Computed values

Calculations on TaV (space group Cmme) (2 + 2 superlattice) with PBE yield a mean bond length at the Ta site for 8-fold coordination of 2.811 angstrom.